First-principles data

DFT (r2SCAN) gives Zn3P2O8 in No. 2 a tensile modulus of 109 GPa.